Q: What does r²SCAN give for a substitutional Os impurity at the Si site in cobalt disilicide in Fm3̄m?
A: The Bader charge on Os is -0.25 e, the atomic magnetic moment of osmium is 0 μB, the relaxation volume ΔV_rel is 3.8 Å3, the shortest osmium-cobalt distance is 2.30 angstrom and the shortest osmium-silicon distance is 2.68 angstrom.

Task: estimate the r²SCAN result for diffusion of interstitial Os in titanium carbosilicide in P6₃/mmc.
Answer: Q_Bader(Os), lowest-energy state -2.05 e, Os magnetic moment in the lowest-energy configuration 0 μB, ground-state relaxation volume 13.4 Å3, minimum Os-Si distance in the ground state 2.30 angstrom and minimum Os-Ti distance in the ground state 2.55 angstrom

Q: What does r²SCAN give for Os diffusion by exchange with a vacancy in zirconium(IV) carbide in Fm3̄m (replacing zirconium, with a zirconium-site vacancy as its partner)?
A: The Q_Bader(Os), lowest-energy state is 0.35 e, the Os magnetic moment in the lowest-energy configuration is 0 μB, the ground-state relaxation volume is -8.8 Å3 and the minimum Os-C distance in the ground state is 2.03 angstrom.

Q: What does r²SCAN give for Os diffusion by exchange with a vacancy in hafnium(IV) carbide in Fm3̄m (replacing carbon, with a carbon-site vacancy as its partner)?
A: The QTAIM (Bader) net atomic charge of Os at the saddle point is -1.14 e, the μ(Os) at the transition state is 0 μB, the saddle-point relaxation volume is 22.9 Å3, the minimum Os-C distance at the transition state is 1.97 angstrom and the minimum Os-Hf distance at the transition state is 2.47 angstrom.